DFT results

crystal  space group  case  method  remark  result
gaseous Nb2Br10  -  from the crystal with space group P-1, 1 formula unit per primitive cell  r2SCAN on an unrelaxed geometry taken from a crystal  -  energy of the S = 1 state relative to the S = 0 state 198 kJ/mol; energy of the S = 2 state relative to the S = 0 state 419 kJ/mol; energy of the S = 3 state relative to the S = 0 state 672 kJ/mol
gas-phase ion-pair formation e⁻ + Rh(MeCp)(cod) → Rh(MeCp)⁻ + cod⁺ + e⁻  -  cod: 1,5-cyclooctadiene  B2GP-PLYP-D3(BJ)//ωB97X-D3(BJ)  not checked against measurements; the double hybrid and the other functionals disagree  thermodynamic threshold energy at 0 K 12.19 eV
cyclo[CCHCHCHCH](ad) → CHCHCHCHC(ad) on PtSi(011) (Si-terminated, axes b < a < c)  -  -  harmonic transition-state theory on RPBE//rev-vdW-DF2  -  log10 of the forward rate constant in s⁻¹ at 200 °C -8.5; log10 of the forward rate constant in s⁻¹ at 300 °C -4.6; log10 of the forward rate constant in s⁻¹ at 400 °C -1.9
Rh3Si4  Pnma, orthorhombic  -  rev-vdW-DF2  -  volume per atom 14.4 A^3/atom
C vacancy near the interface of SiO2 on 4H-SiC(11-20)  -  0.8 Å into the 4H-SiC from interface 2, at a site bonded to 1 O + 3 Si  HSE06  one site in one model; one charge is only metastable; the defect moves or rebonds away from this site; includes a wider rearrangement of the stack; this method missed its lab check; includes rebonding  vertical transition level for charge -1 to 0 above the VBM of 4H-SiC 2.68 eV; reorganisation energy released in charge state 0 after vertical charge transition from -1 1.12 eV; ΔQ (0/-1) 12.4 amu^½ Å
Mg2Pb  Pnma, orthorhombic  structure optimized with r2SCAN, axes chosen so that c > a > b  HSE06  -  ballistic-limit conductance per cross-sectional area, current crossing the (111) plane 0.283 ×10¹⁵ S/m²
[Zr(C2H4NO2)(OH)3(H2O)] species in an aqueous medium  -  octahedral, singlet, ligand bound by 1 O on N and 1 carbonyl O, protonated at amide N; ligand, in any protonation state: acetohydroxamate  ωB97M-V/SMD//B3LYP-D4 with 12 explicit outer waters  -  Σq_IAO(outer H2O) 0.03 e
model SiOCH: methylated a-SiO2, 2.8 Si-CH3 nm⁻², 1.4 OH nm⁻²  -  reaction O-H* + SnCl4 → O-SnCl3* + HCl, surface cell area 1.45 nm²  r2SCAN+rVV10  not checked against measurements; one patch of a glass that a learned potential made; the slab may have a lower form  reaction energy to the adsorbed products, relative to the separated reactants -0.03 eV; ΔE_rxn (separated reactants → separated products) 0.29 eV; reaction energy for desorption of the gaseous product 0.32 eV
Co  Fm-3m  free-standing 0.8 nm thick (111) film, 4 atomic layers  r2SCAN on rescaled PBEsol geometries  this method missed its lab check on elements' work functions  electron work function 5.10 eV
reaction TiCp2* → Ti(cyclo[CCHCHCHCH])(Cp)* + H* on Al-terminated Al3Ti(110)  -  -  harmonic transition-state theory on RPBE//rev-vdW-DF2  the barrier may be too low, as DFT didn't follow the whole path  log10 of the reverse rate coefficient in s⁻¹ per surface site at 300 °C, for unit coverages of the reacting species 3.0
bare amorphous InGaZnO4  -  surface In atom (bonded to 4 O, and to F of the adsorbate; 1.2 Å below the adsorbate-free surface's top heavy atom) beside reacted ClF3 (split into ClF2 (on In and O) and F (on Zn)), coverage 0.86 per nm²  r2SCAN ΔSCF on r2SCAN+rVV10 geometries  its lab check passed, but had no case like this; one small patch, and a learned potential made the glass; its calibration, in a metal, may not carry over; other products may be lower  In 3d5/2 core ionization energy (relative to the vacuum level of the surface with no adsorbate, calibrated using one experimental peak) 451.15 eV
free-standing Hf0.5Zr0.5O2 slab (parent phase: monoclinic P21/c, orientation: (010), cation layers: 6)  -  alternating Hf/Zr layers, coverage of 4 H2O per 27 Å² surface cell on each side  LDA on r2SCAN+rVV10 geometries  not checked against measurements; some molecules are loosely bound and turn easily; sensitive to the arrangement of H  absolute difference in E_vac between the top and bottom surfaces 1.21 eV
the aqueous cleavage of the Si-Cl bond of SiCl(OH)2-Cl by HF  -  3 further explicit waters, etchant at 1 mol/L, an alternative to the lowest path found, direct path with no adduct  ωB97M-V/C-PCM//B3LYP-D4  this method missed its lab check  Gibbs energy of activation at 25 °C taken as the largest increase from the reactants or any preceding minimum 53.4 kJ/mol
gaseous Ni(CO)3(N2)  -  name: tricarbonyl(dinitrogen)nickel  binary-encounter-Bethe (BEB) theory on Hartree-Fock orbitals with an ωB97M-V threshold  not checked against measurements; its ionization threshold is unsure; Hartree-Fock's electronic state may differ from DFT's  electron-impact total ionization cross section (TICS) at 70 eV 12.7 Å²; electron-impact total ionization cross section (TICS) at 100 eV 13.4 Å²; electron-impact total ionization cross section (TICS) at 200 eV 12.2 Å²; electron-impact total ionization cross section (TICS) at 500 eV 8.16 Å²; electron-impact total ionization cross section (TICS) at 1000 eV 5.24 Å²
clean Si(001)-2×1 with a single Sn atom immediately beneath the site  -  reaction PH3(g) → PH2* + H* (dissociative adsorption) at the two atoms of one dimer (bare Si and bare Si), 2.36 nm² supercell  transition-state theory on rev-vdW-DF2//r2SCAN+rVV10  r2SCAN+rVV10 missed its lab check on barriers; the adsorbed state is at another site  log10 of the rate coefficient in s⁻¹ for crossing the barrier out of the adsorbed state at 400 °C 7.4; log10 of the rate coefficient in s⁻¹ for crossing the barrier out of the adsorbed state at 600 °C 8.5; log10 of the rate coefficient in s⁻¹ for crossing the barrier out of the adsorbed state at 800 °C 9.3; log10 of the rate coefficient in s⁻¹ for crossing the barrier out of the adsorbed state at 1000 °C 9.8
vacancy-compensated Zn-doped Pca2₁ Hf0.5Zr0.5O2, Zn on 3.12% of cation sites and vacancies on 1.56% of O sites  -  (111)-oriented film, ε = -2% (biaxial), one Zr16Hf15ZnO63 special quasirandom structure, monodomain, x1 along the long cell axis, x3 along P referenced to fluorite  r2SCAN+rVV10  not checked against measurements  elastic constant C11 414 GPa; elastic constant C22 400 GPa; elastic constant C33 386 GPa; elastic constant C23 135 GPa; elastic constant C13 133 GPa; elastic constant C12 170 GPa
indium ad-atom on a single freestanding sheet of 2H-phase MoTe2  -  -  HSE06  a charge is only barely stable  favored charge state with the Fermi energy at the gap centre 1 e; highest accessible stable charge state q 1 e; most negative stable charge state -1 e
aqueous-phase silicon–nitrogen bond hydrolysis assisted by NH3 in silicon nitride modeled as the Si(OH)3-NH2 cluster  -  microsolvated by 3 extra waters, 1 mol/L etchant, associative route  ωB97M-V/C-PCM//B3LYP-D4  this method missed its lab check; the change with temperature is unreliable; ωB97M-V's Si-N barriers are far below those from measured etch rates  common logarithm of the transition-state theory (TST) rate per bond per second in 1 molar etchant at 80 °C 3.5
bare Mo(110) slab  -  O atom (in C8H10O2Ru; bonded to C, and to Mo of the surface) of reacted tricarbonyl(2,3-dimethylbutadiene)ruthenium (split into C8H10O2Ru (on Mo) and CO (on Mo)), θ = 0.89 nm⁻²  RPBE ΔSCF on r2SCAN+rVV10 geometries  not checked against measurements; other products may be lower  ΔEB(O 1s) with Φ of the adsorbate-free surface added, referenced to the O site bonded to C in gaseous Ru(2,3-dimethylbutadiene)(CO)3 -3.79 eV
W  Im-3m, cubic  71° mixed 1/2⟨111⟩ dislocation, slip vector 1/2⟨111⟩ on (110), line sense along ⟨111⟩, dipole configuration with 22 Å between the two cores  r2SCAN on PBEsol geometries  not checked against measurements  E_core + Eel per unit length of dislocation 2.171 eV/Å
tetragonal (P42/nmc) ZrO2 with Gd on 6.25% of the cation sites and compensating vacancies on 1.56% of the O sites  -  clamped to the polar phase's (001) plane at +1% biaxial strain, in its own lowest orientation, one quasi-random Zr30Gd2O63 cell  r²SCAN  the same calculation in r2SCAN+rVV10 missed its lab check; the tetragonal cell is distorted, and is tetragonal only on average; functionals disagree widely  mean static k value at fixed strain 42.4; clamped static out-of-plane κ for a fourfold axis lying in the film plane 43.8; lowest eigenvalue of the clamped static dielectric tensor 19.0; intermediate principal static κ at fixed strain 36.2; highest principal static k value at fixed strain 71.9
hydroxylated monoclinic ZrO2(-111), with 4.5 bridging OH per nm²  -  reaction Zr(NMe2)4 → Zr(NMe2)3* + NMe2* (Zr(NMe2)4 = tetrakis(dimethylamido)zirconium) at a full inhibitor layer of bis(dimethylamino)dimethylsilane (bound by SiMe2(NMe2)2 + H* → SiC4H12N* + C2H7N; 2.3 per nm²), 1.33 nm² cell, gas at 10 Pa  transition-state theory on ωB97M-V//r2SCAN+rVV10  not checked against measurements; from a constrained structure, not a true saddle; the final products' energy is unknown; the reference layer relaxed to a lower form; with estimated vibrations  log10(r_net / s⁻¹) per site at 150 °C, competing reactions neglected -63.4; log10(r_net / s⁻¹) per site at 250 °C, competing reactions neglected -52.9; log10(r_net / s⁻¹) per site at 350 °C, competing reactions neglected -45.7
hydrolysis of Si(OH)F2–OSiH3 (a cluster mimicking SiO2) at the Si–O bond promoted by H2SO4(aq)  -  reactants plus 3 explicit H2O, preformed etchant complex conc. 1 M, associative mechanism  ωB97M-V/SMD//B3LYP-D4  this method missed its lab check; the change with temperature is unreliable  Gibbs energy of activation at 80 °C taken as the largest increase from the reactants or any preceding minimum 62.7 kJ/mol; decadic logarithm of the Eyring–Polanyi rate per bond in s⁻¹ at 80 °C with the pre-formed etchant complex at 1 mol dm⁻³ 3.6; Gibbs energy of activation at 160 °C taken as the largest increase from the reactants or any preceding minimum 79.3 kJ/mol; decadic logarithm of the Eyring–Polanyi rate per bond in s⁻¹ at 160 °C with the pre-formed etchant complex at 1 mol dm⁻³ 3.4
one N atom replacing one O atom in amorphous In-Ga-Zn oxide (In:Ga:Zn atomic ratio 1:4:1)  -  site: O, original coordination: 2 Ga (1.87, 2.10 Å) + 1 In (2.18 Å), Fermi level: CBM, reference states: ½N2 and ½O2  HISS  a learned potential made the glass; not checked against measurements, and a related check on crystals missed; one site in one model  E_form, charge state +1 6.26 eV; E_form, charge state -1 3.75 eV
B-Nb2O5  C2/c, monoclinic  Mo-on-Nb substitution (MoNb)  HSE06  -  minimum Mo–O interatomic distance in charge state -2 1.99 Å; displacement of Mo from the lattice site in charge state -2 0.17 Å; minimum Mo–O interatomic distance in charge state -3 2.02 Å; displacement of Mo from the lattice site in charge state -3 0.28 Å
the gas-phase reaction Ru(EtCp)Me(CO)2 + H2 → Ru(EtCp)H(CO)2 + CH4  -  -  r2SCAN-D4//PBE0-D3(BJ)  not checked against measurements; oxidative addition wasn't searched  enthalpy of activation at 298 K (one step, relative to separated reactants) 180.4 kJ/mol
monoclinic HfO2  -  La-on-Hf substitution (LaHf), charge +2, spin 3/2, about C1 symmetry, nucleus: O with 3 Hf at 2.09 to 2.24 Å and 1 O at 2.31 Å, 5.25 Å from the atom with the most spin  HSE06  a lower, rearranged state exists  ¹⁷O hyperfine coupling (Axx + Ayy + Azz)/3 -18.0 MHz; anisotropic ¹⁷O hyperfine coupling constant b (A∥ = a + 2b) -22.0 MHz; ¹⁷O nuclear quadrupole coupling e²Qq/h -6.73 MHz; asymmetry parameter η 0.25; Voronoi spin population of the atom 0.413 electrons; integrated s spin density inside the atomic PAW sphere 0.010 electrons
aqueous reaction with reactants CH3C(O)OOH and SiH(OH)(CH3)(SiH3) and products CH3COOH and Si(OH)2(CH3)(SiH3)  -  solutes in molecular (undissociated) form, 1 M in pure water, implicit solvation only  ωB97M-V/SMD//B3LYP-D4  checked against only a few measurements  G(products) − G(reactants) at 25 °C -445.0 kJ/mol; electronic reaction energy ΔE -454.1 kJ/mol
rock-salt MgO  -  magnesium divacancy (VMg–VMg), ground-state structure at each charge state q  HSE06  the pair may not be bound; an unsure charge correction; not checked against measurements  pressure derivative of the (-2/-3) level position above the valence-band maximum 24 meV/GPa; linear pressure coefficient of E_CBM − ε(-2/-3) 41 meV/GPa
gas-phase dissociation WOCl4(AsH3)⁺ (in loosely held pieces) → WOCl4⁺ + AsH3  -  -  ωB97M-V//ωB97X-D3(BJ)  not checked against measurements; DFT may falsely share the charge between the ion's pieces  D(0 K) 1.48 eV
clean Ge(001)-(2×1) under −3.0% biaxial strain  -  reaction AsH3(g) → AsH2* + H* (dissociative adsorption) at the two atoms of one dimer (bare Ge and bare Ge), 2.41 nm² supercell  HSE06-D3(BJ)//r2SCAN+rVV10  r2SCAN+rVV10 missed its lab check on barriers  forward reaction barrier from the adsorbed state 0.88 eV; relative energy of the transition state (zero = separated reactants) -0.13 eV; activation energy for the back reaction 1.70 eV
reaction IrFCl2(g) + e⁻ → IrCl2⁻(g) + F(g)  -  -  ωB97M-V//ωB97X-D3(BJ)  not checked against measurements  thermodynamic threshold energy at 0 K 0.09 eV